Simulation summary

At the DFT (PBE) level, tetragonal TiNbN2 (P4/mmm) (-0.75% biaxial strain in the (001) plane) shows a mean atomic volume of 10.1 Å³ per atom.